Computed values

With r²SCAN ΔSCF on r²SCAN+rVV10 geometries, we obtain for an N atom (bonded to 2 C and Hf) of intact adsorbed HfCp(NMe2)3 on am-HfO2 with a surface OH concentration of 6.7 per nm² (coverage 0.84 per nm²) (remark: not checked against measurements; one small patch, and a learned potential made the glass; at best metastable, as a reacted form is lower; a bond of the surface opens) a N 1s core-level shift (CLS) vs. N bonded to 2 C and Hf in gas-phase CpHf(NMe2)3, averaged over 3 such atoms of -0.68 eV, a ground-state (initial-state) contribution to the N 1s binding-energy shift relative to N bonded to 2 C and Hf in gaseous HfCp(NMe2)3, averaged over 3 such atoms of 0.09 eV and a screening part of the nitrogen 1s chemical shift, ref. N bound to 2 C and Hf in gaseous (C5H5)Hf(NMe2)3, averaged over 3 such atoms of -0.77 eV.

With rev-vdW-DF2//r²SCAN+rVV10, we obtain for the reaction 1/2 O2(g) → O(surface) on O-covered InP(110) at a coverage of 12.2 O atoms/nm², starting from the clean surface (1.47 nm² cell) (remark: r2SCAN+rVV10 missed its lab check on metals; a rebuilt layer, which a real surface needn't reach) a mean reaction energy between zero coverage and this coverage of -2.97 eV and a mean energy of reaction for raising the coverage from 8.2 per nm² to this value of -2.92 eV.

Calculations on the reaction ZrCl4(g) + 3 Al(CH3)3(g) → ZrAl3(s) + 5/2 C2H6(g) + 4 CH3Cl(g) with r²SCAN+rVV10//rev-vdW-DF2 (remark: this method missed its lab check, putting depositions too far uphill) yield a reaction energy without zero-point or thermal corrections of 2.92 eV, a Gibbs free energy of reaction at 200 °C and 1 bar partial pressure of each gas of 2.72 eV, a Gibbs free energy of reaction at 300 °C and 1 bar partial pressure of each gas of 2.62 eV and a Gibbs free energy of reaction at 400 °C and 1 bar partial pressure of each gas of 2.55 eV.

Calculations on Be on Ga's site next to Li on Ga's site in β-Ga2O3 (C2/m) (in its lowest form at each charge) with HSE06 (remark: the supercell may bias an open shell's anisotropy; not checked against measurements) yield a strain derivative of the formation energy in charge state 0 under tensile biaxial strain in the (001) plane of -165 meV/% and a strain derivative of the defect formation energy under uniaxial tension along [100], charge state 0 of -142 meV/%.

With LAK on r²SCAN geometries, we obtain for a Zn atom (bonded to 5 O; to 4 O without the defect; 2.45 Å from the defect) at interstitial H (charge -1; as a hydroxyl; nearest metals Zn at 2.4 Å, Zn at 2.4 Å, Zn at 2.7 Å, Zn at 2.9 Å and Ga at 3.3 Å) in a-GaZnO (Ga:Zn = 1:2) (remark: such values missed their lab check; a learned potential made the glass; metals trap two of the electrons, and in HSE06 such forms are almost never as stable as charge +1; includes a lasting rearrangement of the glass; the sign means little, as η is near 1) an electric quadrupole interaction constant C_Q(⁶⁷Zn) of -17.6 MHz.

With rev-vdW-DF2//r²SCAN+rVV10, we obtain for the ligand transfer O* + MoF6 → O-MoF5* + F*, which hands F to a top Y atom (originally bonded to 5 O) on clean bixbyite Y2O3(111) (1.94 nm² cell) (remark: not checked against measurements; its electronic state is in doubt) an energy of the product relative to the separated reactants of -2.81 eV.

Calculations on the gas-phase silylation W((CH3)3CN)2(N(CH3)2)2 + SiH4 → W((CH3)3CN)2(N(CH3)2)(SiH3) + HN(CH3)2 with ωB97X-D3(BJ) yield an internuclear separation of the reacting W–N bond in the first reactant of 1.97 angstrom, a Mayer bond order of the reacting W-N bond in the first reactant of 1.06, a q_Hirshfeld(W) in the first reactant of 0.65 e, a length of the hydrogen–silicon bond that reacts in the second reactant of 1.48 angstrom and a Mayer's bond order for the reacting hydrogen-silicon bond in the second-listed reactant of 0.96.

Calculations on the reaction H2S → SH* + H* (dissociative adsorption) on GaN(10-10) surface, no adsorbates or surface termination groups (0.99 nm² cell) with r²SCAN+rVV10 yield a H-N bond length of the newly formed bond in the product of 1.02 angstrom and a S-Ga bond length of the newly formed bond in the product of 2.22 angstrom.

Calculations on the reaction Si-O + HBr → Si-Br + H-O of one molecule with one Si-O bond in hydrogen-free silicon oxycarbide glass with 9 atomic percent carbon (simulated as Si42C10O64) (at one 1.63 Å bond picked as typical, with the attacked Si bonded to 4 O, and the leaving O to 2 Si at an angle of 134° to the bond) with rev-vdW-DF2 on r²SCAN+rVV10 geometries (remark: the same calculation in r2SCAN+rVV10 missed its lab check on reaction energies; the glass is a bond-switching model; the attacked bond doesn't fully break) yield an overall reaction energy from the free gas molecule and guest-free glass to the product (negative if downhill) of 1.31 eV.

With PBE0-D3(BJ)/SMD//B3LYP-D4, we obtain for the aqueous cleavage of the Si-O bond of Si(C(CH3)3)(OH)2-OSiH3 (a cluster model of a low-k film or a silane's monolayer) by HF (3 further explicit waters, etchant at 1 mol/L, associative path) (remark: this method missed its lab check; the change with temperature is unreliable) a log₁₀(k_TST/s⁻¹) per bond (80 °C, [etchant] = 1 M) of -0.7.

With ωB97X-D3(BJ), we obtain for the exchange reaction GeCl4(g) + In(CH3)3(g) → GeCl3CH3(g) + In(CH3)2Cl(g) a change in entropy from reactants to products at 298 K and 1 bar of 3.2 J/(mol K) and a ΣZPE(products) − ΣZPE(reactants) of 5.8 kJ/mol.

Calculations on initially pristine α-MoO3(010) with HCl adsorbed at 7.0 nm⁻² (1.29 nm² cell) with r²SCAN+rVV10 (remark: a rebuilt layer, which a real surface needn't reach; from a provisional projection; the slab may be too thin) yield a mean ICOHP in the unmodified structure for the back bonds to O that remain intact when surface Mo binds 1 added Cl and is lifted of -5.71 eV and a post-modification average ICOHP of the intact back-bonds to O from a raised surface Mo coordinated to 1 added Cl of -6.60 eV.

Calculations on gaseous GaMe(hfac) (name: (hexafluoroacetylacetonato)(methyl)gallium) with G0W0@ωB97X-D3(BJ)//ωB97X-D3(BJ) (remark: not checked against measurements) yield a binding energy of the occupied level numbered 13 from the HOMO, degenerate sets counted once of 15.5 eV, a binding energy of the occupied level numbered 14 from the HOMO, degenerate sets counted once of 15.5 eV, a binding energy of the occupied level numbered 15 from the HOMO, degenerate sets counted once of 15.5 eV, a binding energy of the occupied level numbered 16 from the HOMO, degenerate sets counted once of 16.5 eV, a binding energy of the occupied level numbered 17 from the HOMO, degenerate sets counted once of 16.5 eV and a binding energy of the occupied level numbered 18 from the HOMO, degenerate sets counted once of 16.6 eV.

Calculations on the Y_Ge defect in alpha-quartz GeO2 (net spin 2 μB at charge +1 and 1 μB at charge 0) with r²SCAN (remark: it has rearranged away from the named sites; the same atoms are lower as another defect; the spin is unsure; such energies were too low in their lab check) yield a vertical photoluminescence energy for electron capture at charge +1 of 2.61 eV and a vertical photoionisation energy for hole release from charge state +1 of 1.61 eV.

With r²SCAN molecular dynamics, we obtain for a struck Si lattice atom in SiC (P63mc, hexagonal) (4H polytype, on one of the polytype's inequivalent sites, bonded to 4 C, 192-atom cell at 0 K, kicked about 3° off [11-20], 37° from pointing at a bonded neighbour, on a line that passes 0.2 Å from the Si atom 3.1 Å ahead) (remark: not checked against measurements; from the kinematics of one head-on collision with a free atom) a threshold H ion energy for any lasting displacement damage of 402 eV, a threshold He ion energy for any lasting displacement damage of 123 eV, a threshold B ion energy for any lasting displacement damage of 67.0 eV, a threshold F ion energy for any lasting displacement damage of 55.9 eV, a threshold Ar ion energy for any lasting displacement damage of 55.5 eV and a threshold As ion energy for any lasting displacement damage of 67.8 eV.

Calculations on the reaction O-GeCl3* + H2O → O-GeCl2(OH)* + HCl (co-reactant's ligand exchange; following O-H* + GeCl4 → O-GeCl3* + HCl; the grafted Ge is bonded to one O of the surface) on α-cristobalite SiO2(101) with a single-silanol density of 4.9 nm⁻² (1.63 nm² cell) with RPBE//r²SCAN+rVV10 (remark: not checked against measurements) yield an adsorption energy E_ads of the reactant (negative = exothermic) of -0.39 eV, an overall reaction energy ΔE (isolated reactants → isolated products) of 0.11 eV, a reaction energy from isolated reactants to adsorbed products (before desorption) of 0.01 eV and an energy change on desorption of the product molecule (adsorbed → gas) of 0.10 eV.